| formula | space group | system | method | linear expansion coefficient α at 300 K from uMLIP molecular dynamics [ppm/K] |
|---|---|---|---|---|
| lanthanum aluminum silicide La2Al2Si3 | C2/m | temperature: 1200 | PET-MAD, by classical dynamics at 300 K | 12.1 |